Simulation summary

Calculations on the gas-phase dissociation GeF4(NCMe)⁻ (in loosely held pieces) → GeF3(NCMe) + F⁻ (NCMe: acetonitrile) with ωB97M-V//ωB97X-D3(BJ) (remark: not checked against measurements) yield a fragmentation energy at 0 K of 3.58 eV.
With ωB97M-V//ωB97X-D3(BJ), we obtain for the gas-phase dissociation BF3(py)⁺ (in loosely held pieces) → BF2(py)⁺ + F (py: pyridine) (remark: not checked against measurements) a fragmentation energy at 0 K of 1.72 eV.